Calculations on the gas-phase oxidative addition Ru(cod)(CO)2 + CH3CH2I → Ru(C2H5)(cod)I(CO)2 (cod: 1,5-cyclooctadiene) with transition-state theory with Eckart tunneling on PBE0-D3(BJ)//ωB97X-D3(BJ) (remark: the same calculation in ωB97M-V missed its lab check on rates; may be far slower at low pressure; backside and radical paths weren't searched) yield a log10 k_HPL at 100 °C (k in cm³/molecule/s) of -24.7, a log10 k_HPL at 200 °C (k in cm³/molecule/s) of -22.9, a log10 k_HPL at 300 °C (k in cm³/molecule/s) of -21.7 and a log10 k_HPL at 400 °C (k in cm³/molecule/s) of -20.9. With transition-state theory with Eckart tunneling on PBE0-D3(BJ)//ωB97X-D3(BJ), we obtain for the homogeneous gas reaction in which GeCl₃CH₂CH₃ and Zn(C₂H₅)₂ swap ligands to yield GeCl₂(CH₂CH₃)₂ and Zn(C₂H₅)Cl (remark: not checked against measurements) a log10 k_HPL at 100 °C (k in cm³/molecule/s) of -25.7, a log10 k_HPL at 200 °C (k in cm³/molecule/s) of -23.8, a log10 k_HPL at 300 °C (k in cm³/molecule/s) of -22.5 and a log10 k_HPL at 400 °C (k in cm³/molecule/s) of -21.6. Calculations on the gas-phase reaction HfCp2Cl2 + cyclo[CH2SiH2CH2SiH2] → Hf(CH2SiH2CH2SiH2(cyclo[CHCHCHCHCH]))CpCl2 (second reactant: a molecular model of a carbosilane ring of two Si; surface modeled: a low-k organosilicate) with transition-state theory with Eckart tunneling on ωB97M-V//ωB97X-D3(BJ) (remark: not checked against measurements; another of the model's groups binds in the highest saddle, which may lie too low) yield a log10 k_HPL at 100 °C (k in cm³/molecule/s) of -45.6, a log10 k_HPL at 200 °C (k in cm³/molecule/s) of -39.4, a log10 k_HPL at 300 °C (k in cm³/molecule/s) of -35.3 and a log10 k_HPL at 400 °C (k in cm³/molecule/s) of -32.4. Calculations on the homogeneous gas-phase protolytic reaction between AlF₃ and HBr producing AlBrF₂ and HF with transition-state theory with Eckart tunneling on PW6B95-D3(BJ)//ωB97X-D3(BJ) (remark: the same calculation in ωB97M-V missed its lab check on rates; overstated, as the saddle lies below the reactants) yield a log10 k_HPL at 100 °C (k in cm³/molecule/s) of -12.4, a log10 k_HPL at 200 °C (k in cm³/molecule/s) of -11.6, a log10 k_HPL at 300 °C (k in cm³/molecule/s) of -11.4 and a log10 k_HPL at 400 °C (k in cm³/molecule/s) of -11.4.